Calculated properties

## BaNaP6 (Cm)
LDA results
density of states within about 0.2 eV of the Fermi level: 0.192 states/eV per atom